Relaxed structures from a DFT study of an ordered monolayer of the alcohol C10H5F17O (R-OH → RO* + H*, R = 1H,1H,2H,2H-perfluorodecyl, H* on a surface anion) on bare monoclinic ZrO2(001)

They can include metastable forms, forms that only their symmetry keeps from distorting, and reference structures, such as a clean host or a free molecule. Many lattices were held, and may come from another functional. Learned potentials proposed many of the starting structures, and made any amorphous part.

A slab (10 C, 17 F, 5 H, 17 O and 8 Zr atoms), relaxed in rev-vdW-DF2 with the first 6 atoms held:
57
Lattice="5.1277 0 0 0 5.2321 0 0 0 42" pbc="T T F"
O 4.068 3.734 1
O 1.314 1.067 1.239
Zr 2.827 5.001 1.897
Zr 0.121 2.426 2.085
O 1.55 3.726 2.686
O 3.697 1.302 2.989
O 3.977 3.989 3.589
O 0.915 1.589 4.018
Zr 2.53 2.81 4.494
Zr 4.815 0.201 4.843
O 1.279 4.19 5.325
O 3.237 1.276 5.769
O 3.675 3.839 6.18
O 0.462 0.946 6.774
Zr 2.133 4.978 7.132
Zr 4.419 2.415 7.553
O 0.909 3.577 7.994
O 2.835 1.303 8.452
O 3.261 3.977 8.77
O 0.007 1.755 9.594
Zr 1.785 2.772 9.896
Zr 3.887 0.188 10.112
O 0.617 4.458 10.689
O 2.459 1.223 11.031
H 1.268 5.132 11.044
O 3.113 3.803 11.34
H 4.38 2.449 12.258
C 3.761 3.33 12.514
H 4.444 4.11 12.887
H 2.016 2.252 13.249
C 2.774 2.956 13.626
H 2.273 3.852 14.024
F 4.064 1.065 14.279
C 3.542 2.272 14.74
F 4.621 3.048 15.115
F 1.717 1.067 15.63
C 2.691 1.958 16.011
F 2.091 3.122 16.403
F 4.069 0.2 16.83
C 3.475 1.363 17.233
F 4.442 2.257 17.592
F 1.622 0.169 18.16
C 2.596 1.062 18.505
F 2.01 2.228 18.906
F 3.98 4.53 19.327
C 3.405 0.472 19.72
F 4.387 1.359 20.057
F 1.565 4.521 20.683
C 2.541 0.189 21.004
F 1.956 1.354 21.409
F 3.919 3.657 21.854
C 3.351 4.843 22.216
F 4.335 0.491 22.563
F 1.504 3.703 23.268
C 2.506 4.574 23.508
F 1.988 0.49 23.996
F 3.329 4.04 24.441

A slab (10 C, 17 F, 5 H, 17 O and 8 Zr atoms), relaxed in rev-vdW-DF2 with the first 6 atoms held:
57
Lattice="5.1277 0 0 0 5.2321 0 0 0 42" pbc="T T F"
O 4.068 3.734 1
O 1.314 1.067 1.239
Zr 2.827 5.001 1.897
Zr 0.121 2.426 2.085
O 1.55 3.726 2.686
O 3.697 1.302 2.989
O 3.978 3.988 3.589
O 0.915 1.589 4.019
Zr 2.533 2.807 4.495
Zr 4.818 0.198 4.843
O 1.283 4.189 5.323
O 3.238 1.271 5.77
O 3.677 3.833 6.181
O 0.462 0.939 6.776
Zr 2.138 4.976 7.131
Zr 4.419 2.408 7.556
O 0.918 3.571 7.986
O 2.825 1.302 8.45
O 3.273 3.971 8.78
O 5.121 1.767 9.591
Zr 1.772 2.788 9.889
Zr 3.871 0.198 10.113
O 0.592 4.478 10.685
O 2.442 1.234 11.038
H 1.244 5.194 10.957
O 3.075 3.829 11.325
C 2.662 3.825 12.692
H 1.665 3.354 12.763
H 2.553 4.864 13.048
H 3.962 2.127 13.078
C 3.638 3.047 13.588
H 4.525 3.648 13.844
F 1.906 1.739 14.547
C 2.902 2.658 14.857
F 2.272 3.769 15.38
F 4.327 0.869 15.458
C 3.794 2.028 15.972
F 4.814 2.902 16.224
F 2.053 0.823 17.057
C 3.061 1.705 17.323
F 2.525 2.867 17.797
F 4.514 5.163 17.995
C 3.97 1.095 18.454
F 4.972 1.982 18.725
F 2.206 5.129 19.531
C 3.199 0.796 19.796
F 2.64 1.959 20.241
F 4.648 4.272 20.525
C 4.091 0.211 20.951
F 5.088 1.102 21.232
F 2.326 4.247 22.041
C 3.315 5.156 22.284
F 2.754 1.082 22.741
F 4.772 3.417 23.101
C 4.188 4.582 23.451
F 0.017 0.23 23.819
F 3.377 4.358 24.511

A slab (10 C, 17 F, 5 H, 17 O and 8 Zr atoms), relaxed in rev-vdW-DF2 with the first 6 atoms held:
57
Lattice="5.1277 0 0 0 5.2321 0 0 0 42" pbc="T T F"
O 4.068 3.734 1
O 1.314 1.067 1.239
Zr 2.827 5.001 1.897
Zr 0.121 2.426 2.085
O 1.55 3.726 2.686
O 3.697 1.302 2.989
O 3.977 3.99 3.588
O 0.912 1.595 4.022
Zr 2.528 2.815 4.496
Zr 4.816 0.199 4.843
O 1.284 4.2 5.318
O 3.234 1.276 5.775
O 3.674 3.835 6.181
O 0.456 0.936 6.781
Zr 2.139 4.99 7.135
Zr 4.394 2.393 7.553
O 0.915 3.564 7.975
O 2.848 1.277 8.466
O 3.269 3.968 8.77
O 0 1.752 9.595
Zr 1.698 2.9 9.9
Zr 3.981 0.125 10.097
O 0.591 4.44 10.599
O 2.39 1.207 11.103
H 1.696 0.48 11.163
O 3.115 3.805 11.356
H 4.383 2.414 12.226
C 3.798 3.313 12.504
H 4.522 4.07 12.847
H 2.046 2.297 13.306
C 2.843 2.973 13.652
H 2.386 3.887 14.064
F 4.11 1.052 14.268
C 3.622 2.268 14.744
F 4.724 3.021 15.1
F 1.799 1.084 15.664
C 2.787 1.966 16.028
F 2.205 3.139 16.425
F 4.157 0.197 16.833
C 3.579 1.366 17.242
F 4.558 2.251 17.591
F 1.727 0.186 18.186
C 2.706 1.077 18.521
F 2.127 2.247 18.917
F 4.091 4.546 19.343
C 3.519 0.49 19.735
F 4.503 1.376 20.065
F 1.675 4.549 20.705
C 2.657 0.212 21.022
F 2.079 1.381 21.427
F 4.027 3.673 21.866
C 3.468 4.863 22.231
F 4.461 0.506 22.572
F 1.625 3.732 23.299
C 2.631 4.602 23.528
F 2.119 0.521 24.014
F 3.458 4.069 24.458

A slab (20 C, 34 F, 10 H, 50 O and 24 Zr atoms), relaxed in rev-vdW-DF2 with the first 18 atoms held:
138
Lattice="-10.2553 5.2321 0 -5.1277 -5.2321 0 0 0 42" pbc="T T F"
O -11.315 -1.499 1
O -6.187 -1.498 1
O -11.315 3.734 1
O -14.069 1.067 1.239
O -8.942 1.067 1.239
O -3.814 1.067 1.239
Zr -12.556 -0.231 1.897
Zr -7.429 -0.231 1.897
Zr -2.301 -0.231 1.897
Zr -5.007 -2.806 2.085
Zr -10.134 2.426 2.085
Zr -5.007 2.426 2.085
O -8.705 -1.506 2.686
O -3.577 -1.506 2.686
O -8.705 3.726 2.686
O -6.558 -3.93 2.989
O -11.686 1.302 2.989
O -6.558 1.302 2.989
O -11.416 -1.243 3.605
O -6.285 -1.238 3.589
O -11.408 3.98 3.6
O -4.197 -3.657 3.999
O -9.328 1.577 3.996
O -4.213 1.596 4.002
Zr -7.748 -2.4 4.491
Zr -2.606 -2.416 4.509
Zr -7.734 2.809 4.51
Zr -5.432 -5.029 4.835
Zr -10.565 0.212 4.841
Zr -5.453 0.224 4.836
O -3.855 -1.021 5.308
O -9.002 -1.051 5.353
O -9.008 4.144 5.372
O -7.003 -3.932 5.749
O -12.132 1.282 5.77
O -7.02 1.288 5.772
O -11.721 -1.386 6.227
O -6.608 -1.356 6.171
O -1.472 -1.373 6.224
O -4.632 -4.24 6.708
O -9.742 1.009 6.731
O -4.653 0.989 6.745
Zr -3.02 -0.239 7.135
Zr -13.257 -0.254 7.156
Zr -8.131 -0.25 7.177
Zr -5.882 -2.823 7.461
Zr -10.937 2.405 7.57
Zr -5.843 2.412 7.595
O -4.266 -1.628 7.931
O -9.338 -1.662 8.048
O -9.455 3.746 8.133
O -7.412 -3.921 8.397
O -12.533 1.29 8.428
O -7.362 1.256 8.466
O -12.155 -1.257 8.847
O -6.968 -1.286 8.811
O -1.919 -1.301 8.876
O -5.053 -3.595 9.413
O -10.135 1.626 9.449
O -5.047 1.662 9.614
Zr -3.442 -2.471 9.78
Zr -8.405 -2.553 9.896
Zr -8.564 2.891 10.023
Zr -1.015 0.099 10.063
Zr -11.468 0.251 10.143
Zr -6.381 0.2 10.176
O -9.632 -0.875 10.705
O -4.429 -0.859 10.76
O -9.959 4.113 10.891
H -3.769 -0.135 11.015
O -2.525 1.002 10.993
O -12.675 1.629 11.009
H -9.008 -0.21 11.101
O -7.767 1.288 11.063
O -7.09 -1.534 11.347
O -12.338 -1.215 11.391
C -6.662 -2.054 12.608
H -5.558 -2.128 12.609
H -7.067 -3.071 12.713
C -12.158 -1.438 12.782
F -10.667 1.069 12.755
H -11.107 -1.735 12.964
H -13.322 0.36 13.081
H -7.664 2.95 13.086
F -5.784 0.671 13.201
H -8.083 -0.702 13.561
C -12.537 -0.201 13.613
F -12.632 2.757 13.746
C -7.137 -1.216 13.799
C -11.382 0.728 13.908
C -6.116 -0.195 14.241
F -9.848 3.254 14.212
F -4.938 -0.808 14.621
H -12.938 -0.514 14.585
C -11.858 2.04 14.618
H -7.326 -1.875 14.661
F -10.452 0.115 14.73
F -1.01 0.068 14.686
F -7.633 1.459 15.006
F -4.83 2.219 15.242
C -10.768 2.997 15.188
C -6.617 0.651 15.45
C -1.087 -0.845 15.704
F -12.635 1.642 15.678
F -2.392 -0.983 16.061
C -5.557 1.536 16.181
F -10.14 2.365 16.222
F -5.062 -3.22 16.405
F -11.892 -1.66 16.439
F -7.134 -0.22 16.37
F -14.346 -0.41 16.681
C -0.301 -0.291 16.939
F -4.717 0.727 16.887
F -7.054 -3.776 17.192
C -6.193 2.57 17.174
C -5.715 -4.021 17.297
F -9.138 -1.747 17.491
F -10.738 0.304 17.88
F -7.166 1.949 17.9
F -10.88 4.178 18.024
C -10.291 -2.019 18.168
F -3.963 -1.675 18.356
F -6.132 -1.433 18.661
C -5.254 -3.659 18.757
C -10.815 -0.689 18.813
C -5.038 -2.137 19.028
F -14.324 0.948 19.025
F -12.122 -0.861 19.17
F -4.894 2.316 19.162
F -6.201 -4.104 19.631
F -9.557 2.073 19.597
F -8.677 -0.434 19.866
C -10.013 -0.238 20.08
F -4.826 -1.959 20.35
F -11.533 1.588 20.44
C -10.217 1.268 20.456
F -10.407 -0.992 21.142
F -9.732 1.478 21.699

A slab (20 C, 34 F, 10 H, 50 O and 24 Zr atoms), relaxed in rev-vdW-DF2 with the first 18 atoms held:
138
Lattice="-10.2553 5.2321 0 -5.1277 -5.2321 0 0 0 42" pbc="T T F"
O -11.315 -1.499 1
O -6.187 -1.498 1
O -11.315 3.734 1
O -14.069 1.067 1.239
O -8.942 1.067 1.239
O -3.814 1.067 1.239
Zr -12.556 -0.231 1.897
Zr -7.429 -0.231 1.897
Zr -2.301 -0.231 1.897
Zr -5.007 -2.806 2.085
Zr -10.134 2.426 2.085
Zr -5.007 2.426 2.085
O -8.705 -1.506 2.686
O -3.577 -1.506 2.686
O -8.705 3.726 2.686
O -6.558 -3.93 2.989
O -11.686 1.302 2.989
O -6.558 1.302 2.989
O -11.415 -1.243 3.61
O -6.288 -1.237 3.596
O -11.408 3.975 3.595
O -4.189 -3.663 3.982
O -9.324 1.574 3.994
O -4.217 1.6 4.008
Zr -7.753 -2.394 4.5
Zr -2.607 -2.415 4.502
Zr -7.732 2.807 4.515
Zr -5.428 -5.029 4.822
Zr -10.557 0.21 4.843
Zr -5.458 0.228 4.845
O -3.856 -1.017 5.3
O -9.001 -1.046 5.361
O -9.007 4.139 5.369
O -6.997 -3.934 5.749
O -12.124 1.285 5.763
O -7.024 1.291 5.787
O -11.719 -1.385 6.24
O -6.615 -1.355 6.189
O -1.471 -1.37 6.213
O -4.608 -4.228 6.661
O -9.733 1.023 6.736
O -4.655 0.998 6.751
Zr -13.243 -0.236 7.142
Zr -3.026 -0.243 7.131
Zr -8.132 -0.242 7.201
Zr -5.881 -2.854 7.451
Zr -10.944 2.419 7.555
Zr -5.848 2.404 7.627
O -4.282 -1.625 7.909
O -9.35 -1.635 8.066
O -9.458 3.767 8.128
O -7.423 -3.936 8.401
O -12.489 1.283 8.409
O -7.337 1.218 8.515
O -6.943 -1.342 8.842
O -1.931 -1.298 8.864
O -12.174 -1.244 8.863
O -5.006 -3.678 9.327
O -10.1 1.649 9.464
O -5.027 1.66 9.608
Zr -3.496 -2.412 9.793
Zr -8.423 -2.529 9.937
Zr -8.63 3.011 9.99
Zr -1.086 0.155 10.05
Zr -11.482 0.309 10.132
Zr -6.2 0.053 10.16
O -4.56 -0.986 10.676
O -9.682 -0.878 10.739
O -9.985 4.163 10.885
O -2.429 1.196 11.022
O -12.662 1.67 11.004
O -7.711 1.35 11.136
H -9.043 -0.302 11.218
O -12.388 -1.15 11.408
O -7.191 -1.358 11.49
H -7.562 1.484 12.091
H -5.586 -2.035 12.618
C -6.687 -1.952 12.687
H -7.098 -2.968 12.77
C -12.219 -1.301 12.805
F -10.636 1.191 12.804
H -11.18 -1.628 13.014
H -13.312 0.553 13.04
H -7.766 3.138 13.169
F -5.884 0.788 13.259
C -12.568 -0.032 13.603
F -2.342 -2.317 13.772
H -8.092 -0.735 13.826
C -7.087 -1.176 13.945
C -11.392 0.858 13.931
C -6.104 -0.096 14.326
F -9.822 3.359 14.304
F -4.874 -0.628 14.635
H -13.007 -0.318 14.568
C -11.857 2.171 14.648
H -7.138 -1.869 14.8
F -10.499 0.212 14.772
F -0.988 0.176 14.778
F -7.63 1.542 15.105
F -4.84 2.348 15.281
C -10.765 3.098 15.258
C -6.592 0.749 15.54
F -12.662 1.772 15.688
C -1.071 -0.745 15.787
F -2.377 -0.877 16.144
C -5.533 1.658 16.24
F -10.166 2.439 16.291
F -5.051 -3.132 16.496
F -11.865 -1.54 16.524
F -7.081 -0.119 16.475
F -14.324 -0.329 16.76
F -4.662 0.863 16.926
C -0.277 -0.206 17.026
C -6.164 2.685 17.246
F -7.028 -3.699 17.312
C -5.687 -3.939 17.396
F -9.117 -1.617 17.546
F -10.742 0.403 18.033
F -7.133 2.059 17.973
F -10.853 4.257 18.108
C -10.253 -1.921 18.239
F -3.915 -1.589 18.434
F -6.089 -1.352 18.705
C -5.206 -3.572 18.847
C -10.775 -0.619 18.937
C -4.997 -2.044 19.1
F -14.269 1.042 19.101
F -4.828 2.39 19.202
F -12.067 -0.82 19.33
F -6.135 -4.016 19.739
F -9.483 2.119 19.735
F -8.61 -0.395 19.946
C -9.939 -0.196 20.193
F -4.806 -1.839 20.42
C -10.126 1.304 20.597
F -11.441 1.628 20.614
F -10.31 -0.967 21.251
F -9.615 1.493 21.832

A slab (20 C, 34 F, 10 H, 50 O and 24 Zr atoms), relaxed in rev-vdW-DF2 with the first 18 atoms held:
138
Lattice="-10.2553 5.2321 0 -5.1277 -5.2321 0 0 0 42" pbc="T T F"
O -11.315 -1.499 1
O -6.187 -1.498 1
O -11.315 3.734 1
O -14.069 1.067 1.239
O -8.942 1.067 1.239
O -3.814 1.067 1.239
Zr -12.556 -0.231 1.897
Zr -7.429 -0.231 1.897
Zr -2.301 -0.231 1.897
Zr -5.007 -2.806 2.085
Zr -10.134 2.426 2.085
Zr -5.007 2.426 2.085
O -8.705 -1.506 2.686
O -3.577 -1.506 2.686
O -8.705 3.726 2.686
O -6.558 -3.93 2.989
O -11.686 1.302 2.989
O -6.558 1.302 2.989
O -11.411 -1.239 3.585
O -6.284 -1.249 3.59
O -11.42 3.988 3.623
O -4.199 -3.658 3.999
O -9.33 1.58 3.994
O -4.194 1.576 3.979
Zr -7.739 -2.414 4.493
Zr -2.619 -2.411 4.524
Zr -7.735 2.819 4.495
Zr -10.582 0.223 4.834
Zr -5.432 0.214 4.82
Zr -5.438 -5.014 4.851
O -9.009 -1.05 5.338
O -3.876 -1.062 5.352
O -9.013 4.161 5.361
O -6.999 1.29 5.748
O -7.002 -3.936 5.761
O -12.142 1.292 5.789
O -11.725 -1.364 6.16
O -6.607 -1.374 6.188
O -1.494 -1.37 6.272
O -4.626 -4.219 6.733
O -9.75 1.046 6.722
O -4.606 1.017 6.667
Zr -13.259 -0.264 7.147
Zr -8.123 -0.231 7.118
Zr -3.038 -0.241 7.187
Zr -5.898 -2.839 7.527
Zr -5.785 2.439 7.517
Zr -10.973 2.412 7.589
O -9.399 -1.508 8.031
O -4.334 -1.562 8.055
O -9.425 3.677 8.075
O -7.445 -3.914 8.398
O -7.368 1.287 8.404
O -12.576 1.284 8.475
O -12.067 -1.309 8.744
O -7.026 -1.255 8.843
O -1.929 -1.253 8.986
O -4.983 1.647 9.383
O -5.089 -3.649 9.504
O -10.174 1.631 9.506
Zr -8.406 2.63 9.745
Zr -3.4 -2.541 9.82
Zr -8.671 -2.183 9.997
Zr -6.227 0.197 10.097
Zr -11.55 0.181 10.197
Zr -1.444 0.415 10.213
O -10.064 -0.982 10.823
O -4.401 -0.923 10.82
O -13.35 -0.893 10.918
O -7.342 1.547 11.011
O -7.877 -3.708 11.09
O -12.591 1.704 11.131
H -14.181 -0.49 11.277
O -7.268 -1.083 11.443
O -0.531 -0.485 11.744
H -4.382 -0.949 11.801
H -8.74 -0.393 12.709
C -7.765 -0.906 12.77
H -10.17 3.204 12.968
C -10.556 4.236 13.05
H -14.063 0.465 13.055
H -6.443 0.794 13.124
H -7.937 -1.904 13.217
F -4.91 -1.471 13.473
H -1.254 -1.039 13.601
C -6.861 -0.062 13.679
C -14.674 -0.09 13.787
F -7.948 3.372 13.942
F -11.777 0.451 14.259
H -4.933 -4.575 14.408
C -5.759 -0.817 14.382
F -4.236 1.004 14.425
H -7.486 0.376 14.475
C -8.585 4.368 14.662
F -6.267 -1.814 15.183
C -12.611 0.05 15.278
C -4.87 0.113 15.263
F -3.054 -1.429 15.391
F -9.252 3.741 15.699
F -9.484 -0.102 15.795
F -13.225 1.16 15.793
F -1.786 0.722 15.91
F -11.377 -1.843 16.056
F -5.713 0.802 16.087
C -3.783 -0.564 16.155
C -11.741 -0.579 16.412
F -10.704 1.571 16.605
C -10.437 0.241 16.722
C -2.78 0.457 16.815
F -4.413 -1.269 17.14
F -3.427 1.621 17.101
F -12.493 -0.641 17.55
F -8.139 1.55 17.607
F -4.92 -4.903 17.827
F -7.582 -0.595 17.774
F -1.748 -1.382 17.929
C -2.121 -0.084 18.13
C -9.861 -0.017 18.157
F -6.212 -3.171 18.334
C -8.355 0.398 18.307
F -9.968 -1.346 18.448
C -5.987 -4.496 18.575
F -3.05 -0.034 19.13
F -10.606 0.698 19.051
F -5.737 1.336 19.092
C -7.919 0.636 19.792
F -3.893 -3.014 19.9
F -5.917 -0.686 19.944
F -13.527 0.111 20.032
C -6.372 0.582 20.019
C -5.63 -4.663 20.089
F -8.357 1.865 20.184
F -10.887 4.486 20.442
C -4.176 -4.216 20.457
F -8.485 -0.318 20.59
F -6.497 -3.916 20.828
F -6.088 1.069 21.246
F -4.078 -4.107 21.8

A slab (20 C, 34 F, 10 H, 50 O and 24 Zr atoms), relaxed in rev-vdW-DF2 with the first 18 atoms held:
138
Lattice="-10.2553 5.2321 0 -5.1277 -5.2321 0 0 0 42" pbc="T T F"
O -11.315 -1.499 1
O -6.187 -1.498 1
O -11.315 3.734 1
O -14.069 1.067 1.239
O -8.942 1.067 1.239
O -3.814 1.067 1.239
Zr -12.556 -0.231 1.897
Zr -7.429 -0.231 1.897
Zr -2.301 -0.231 1.897
Zr -5.007 -2.806 2.085
Zr -10.134 2.426 2.085
Zr -5.007 2.426 2.085
O -8.705 -1.506 2.686
O -3.577 -1.506 2.686
O -8.705 3.726 2.686
O -6.558 -3.93 2.989
O -11.686 1.302 2.989
O -6.558 1.302 2.989
O -11.418 -1.241 3.61
O -6.286 -1.238 3.59
O -11.407 3.978 3.596
O -4.197 -3.658 3.995
O -9.329 1.578 3.993
O -4.212 1.599 4.001
Zr -7.752 -2.393 4.494
Zr -2.604 -2.418 4.506
Zr -7.739 2.814 4.514
Zr -5.432 -5.03 4.831
Zr -10.571 0.22 4.847
Zr -5.452 0.227 4.831
O -3.853 -1.017 5.298
O -9.001 -1.038 5.352
O -9.009 4.147 5.371
O -7.008 -3.933 5.758
O -12.136 1.289 5.778
O -7.014 1.291 5.772
O -11.73 -1.374 6.237
O -6.609 -1.361 6.174
O -1.47 -1.375 6.214
O -4.634 -4.245 6.694
O -9.736 1.035 6.721
O -4.648 0.995 6.738
Zr -3.025 -0.247 7.122
Zr -13.273 -0.262 7.176
Zr -8.12 -0.218 7.173
Zr -5.889 -2.838 7.455
Zr -10.957 2.403 7.575
Zr -5.826 2.427 7.598
O -4.28 -1.656 7.892
O -9.337 -1.606 8.036
O -9.454 3.722 8.139
O -7.416 -3.923 8.422
O -12.519 1.262 8.446
O -7.383 1.298 8.474
O -6.947 -1.279 8.822
O -1.961 -1.264 8.838
O -12.133 -1.279 8.881
O -4.98 -3.738 9.406
O -10.117 1.574 9.452
O -5.017 1.686 9.538
Zr -3.524 -2.367 9.799
Zr -8.448 -2.452 9.902
Zr -8.493 2.782 9.961
Zr -1.193 0.216 10.054
Zr -6.256 0.172 10.186
Zr -11.55 0.31 10.168
O -4.561 -0.96 10.648
O -9.815 -0.916 10.741
O -7.585 -3.961 11.044
O -12.497 1.899 11.034
O -10.339 3.862 10.974
O -7.607 1.424 11.081
H -9.187 -0.337 11.23
H -10.992 3.135 11.175
O -7.289 -1.307 11.374
O -12.803 -0.952 11.371
H -5.294 -2.129 12.712
C -7.379 -1.521 12.778
C -13.099 -1.135 12.761
H -7.927 -2.46 12.949
F -5.285 0.582 12.89
F -10.614 0.714 12.875
H -9.049 3.883 12.856
H -13.142 1.018 13.139
H -7.415 3.214 13.121
H -7.944 -0.698 13.252
C -5.994 -1.666 13.424
F -3.057 -0.63 13.632
C -12.805 0.09 13.631
C -5.416 -0.358 13.91
C -11.344 0.251 13.98
H -6.076 -2.315 14.306
F -10.775 -0.955 14.33
C -4.015 -0.52 14.599
H -13.36 -0.028 14.574
F -11.266 2.531 14.68
F -6.27 0.212 14.829
F -8.739 1.201 14.771
F -3.75 1.828 14.959
F -6.417 -4.515 15.144
C -11.077 1.257 15.153
F -4.032 -1.697 15.313
C -3.626 0.624 15.601
C -9.653 1.165 15.786
F -11.997 1.019 16.138
F -8.928 3.422 16.084
C -2.168 0.519 16.177
F -9.548 -0.025 16.45
F -4.496 0.596 16.647
F -1.98 -0.735 16.68
F -7.039 -2.422 16.796
C -9.293 2.31 16.8
F -4.609 -4.062 16.991
F -7.228 1.129 17.103
C -6.963 -3.684 17.321
F -11.641 -1.61 17.402
F -10.383 2.62 17.552
C -8.121 1.909 17.773
C -5.545 -3.894 17.974
F -4.846 -1.615 18.122
F -7.882 -3.807 18.317
C -7.341 3.126 18.369
F -0.47 0.203 18.729
F -8.235 4.094 18.728
F -8.655 1.193 18.805
C -5.083 -2.713 18.893
F -13.015 1.902 18.885
F -9.491 -1.505 19.062
F -5.874 1.549 19.426
C -6.483 2.756 19.627
C -3.775 -2.987 19.71
F -6.075 -2.422 19.785
C -10.493 -1.437 19.963
F -11.004 -0.183 19.97
F -3.436 -1.852 20.363
F -3.959 -3.968 20.618
F -7.306 2.663 20.708
F -9.989 -1.71 21.186

A slab (10 C, 17 F, 5 H, 33 O and 16 Zr atoms), relaxed in rev-vdW-DF2 with the first 12 atoms held:
81
Lattice="5.1277 0 0 0 10.4642 0 0 0 42" pbc="T T F"
O 4.068 3.734 1
O 4.068 8.966 1
O 1.314 1.067 1.239
O 1.314 6.299 1.239
Zr 2.827 5.001 1.897
Zr 2.827 10.233 1.897
Zr 0.121 2.426 2.085
Zr 0.121 7.658 2.085
O 1.55 3.726 2.686
O 1.55 8.959 2.686
O 3.697 1.302 2.989
O 3.697 6.534 2.989
O 3.967 3.984 3.597
O 3.962 9.216 3.613
O 0.943 1.558 3.965
O 0.938 6.798 3.986
Zr 2.517 2.806 4.499
Zr 2.503 8.057 4.516
Zr 4.821 0.223 4.828
Zr 4.816 5.448 4.831
O 1.232 4.146 5.363
O 1.216 9.37 5.388
O 3.284 1.294 5.728
O 3.245 6.527 5.775
O 3.666 3.884 6.192
O 3.596 9.084 6.25
O 0.59 1.07 6.649
O 0.489 6.245 6.708
Zr 2.123 4.984 7.154
Zr 2.082 10.204 7.18
Zr 4.529 2.49 7.498
Zr 4.323 7.577 7.563
O 1.014 3.62 8.1
O 0.633 9.025 8.106
O 3.057 1.252 8.343
O 2.719 6.501 8.451
O 3.488 3.878 8.879
O 3.088 9.133 8.94
O 0.327 1.548 9.39
O 5.115 6.76 9.405
Zr 2.052 2.536 9.797
Zr 1.481 8.05 9.913
Zr 4.226 0.072 9.999
Zr 3.642 5.552 10.283
O 0.397 9.354 10.927
O 2.942 1.182 10.984
O 2.055 4.212 11.002
O 2.61 6.98 11.151
H 1.181 4.584 11.397
O 4.91 5.026 11.774
F 0.104 2.104 12.52
C 4.82 5.163 13.193
H 3.377 3.571 13.339
H 4.118 5.98 13.436
H 0.686 5.442 13.584
C 0.132 2.71 13.771
C 4.305 3.88 13.835
F 4.612 9.996 13.785
F 1.57 0.279 13.904
F 1.436 3.116 13.974
C 0.389 0.189 14.572
F 1.803 8.152 14.64
C 4.959 1.631 14.861
H 4.071 4.073 14.893
F 3.608 1.533 15.023
F 4.832 7.714 15.226
C 0.876 8.29 15.632
F 2.382 5.727 15.687
C 0.615 9.818 15.881
F 0.354 2.1 16.043
F 0.304 5.433 16.416
F 1.685 10.335 16.55
C 1.522 5.972 16.723
F 4.627 9.94 16.661
C 1.39 7.52 16.905
F 2.624 7.993 17.241
F 2.188 3.889 17.622
F 0.525 7.757 17.937
C 2.056 5.19 17.97
F 3.26 5.653 18.368
F 1.186 5.281 18.998

A slab (10 C, 17 F, 5 H, 33 O and 16 Zr atoms), relaxed in rev-vdW-DF2 with the first 12 atoms held:
81
Lattice="10.2553 0 0 0 5.2321 0 0 0 42" pbc="T T F"
O 4.068 3.734 1
O 9.196 3.734 1
O 1.314 1.067 1.239
O 6.441 1.067 1.239
Zr 2.827 5.001 1.897
Zr 7.954 5.001 1.897
Zr 0.121 2.426 2.085
Zr 5.249 2.426 2.085
O 1.55 3.726 2.686
O 6.678 3.726 2.686
O 3.697 1.302 2.989
O 8.825 1.302 2.989
O 3.958 3.977 3.601
O 9.085 3.985 3.622
O 0.965 1.527 3.948
O 6.083 1.546 3.948
Zr 2.499 2.814 4.512
Zr 7.627 2.816 4.521
Zr 4.839 0.204 4.815
Zr 9.944 0.231 4.83
O 1.153 4.075 5.436
O 6.345 4.125 5.423
O 3.289 1.278 5.745
O 8.434 1.323 5.725
O 3.611 3.84 6.191
O 8.747 3.933 6.261
O 5.748 1.113 6.592
O 0.642 1.182 6.638
Zr 2.108 4.978 7.17
Zr 7.221 5.032 7.198
Zr 4.37 2.322 7.494
Zr 9.679 2.531 7.522
O 5.736 3.856 8.181
O 8.159 1.355 8.313
O 0.625 4.106 8.302
O 3.183 0.923 8.393
O 3.151 3.555 8.794
O 8.25 4.003 8.933
O 5.491 1.383 9.28
O 0.321 1.747 9.358
Zr 4.507 4.899 9.755
Zr 6.949 2.641 9.89
Zr 9.298 0.3 9.979
Zr 1.539 3.246 10.194
O 5.815 3.914 10.882
O 8.071 1.436 11.013
O 2.871 4.786 11.028
O 0.133 4.306 11.078
H 2.519 0.449 11.366
O 2.212 1.977 11.635
F 5.034 1.125 12.259
H 4.122 3.409 12.897
C 2.266 2.28 13.036
H 1.616 3.147 13.253
F 7.136 5.185 13.399
C 3.674 2.624 13.525
H 1.866 1.418 13.587
C 4.634 1.457 13.555
F 6.593 2.754 13.749
F 4.047 0.326 14.092
F 9.037 1.562 14.075
C 5.925 1.746 14.383
H 3.588 3.019 14.55
C 6.934 0.573 14.59
F 9.227 4.099 14.892
C 8.338 1.044 15.128
F 1.254 4.978 15.09
F 6.392 4.922 15.485
F 5.524 2.179 15.623
C 9.208 5.146 15.759
F 0.604 1.689 15.933
C 0.463 0.334 16.041
F 8.15 1.995 16.092
F 3.239 4.432 16.863
F 8.63 4.755 16.932
F 2.95 1.349 17.237
C 1.016 5.152 17.442
C 2.564 0.106 17.606
F 0.749 3.833 17.669
F 0.4 0.679 18.391
F 2.886 5.151 18.904
